Relaxed structures from a DFT study of the gas-phase protolysis TiBr4 + PH3 → Ti(PH2)Br3 + HBr

They can include metastable forms and fragments. Learned potentials proposed many of the starting structures.

A free molecule (3 Br, 2 H, 1 P and 1 Ti atoms, singlet), relaxed in ωB97X-D3(BJ):
7
pbc="F F F"
Ti -0.812 0.083 -0.02
Br -1.51 0.701 -2.129
Br -1.525 1.454 1.693
Br -1.06 -2.176 0.422
P 1.507 0.601 -0.113
H 1.706 -0.535 -0.948
H 1.694 -0.128 1.096
